Computed values

According to r2SCAN+rVV10, the (401) face of Sb2TeSe2 (C2/m, no. 12) has an E_surf of 0.23 J/m².

At the r2SCAN meta-GGA level, B6As (R-3m, no. 166) shows a theoretical density of 3.60 g/cc, a ΔE vs. competing phases of -180 meV atom⁻¹ and an atomization energy per atom of 5.93 eV per atom. As measured, B6As (R-3m) has a density of 3.58 g/cm³ (rhombohedral).

According to GGA-PBEsol, Ir3Sn7 (Im-3m, no. 229) has a bulk modulus K of 129 GPa.

According to HSE06 hybrid DFT, Co2Mn3O8 (Pmn21) has a calculated min. direct gap of 2.61 eV, a theoretical density of 5.22 g/cc and a ΔE vs. competing phases of -19 meV atom⁻¹. As measured, Co2Mn3O8 (Pmn21) has a density of 5.13 g/cm³ (orthorhombic).

At the HSE06 hybrid DFT level, Mg2O(SO4) (C2/m) shows a calculated E_g of 6.51 eV.

According to HSE06 hybrid DFT, BeCdSn2P4 (I-4, no. 82) has a calculated E_g of 1.61 eV.

At the r2SCAN meta-GGA level, CuPS (Pnma, no. 62) shows a modulus of rigidity of 44 GPa and a Young's modulus E of 112 GPa.

At the HSE06 fit to orders level, La2Co2O3Se2 (I4/mmm) (transition: Néel) shows a Curie-Weiss temperature from HSE06 energy mapping of -184 K.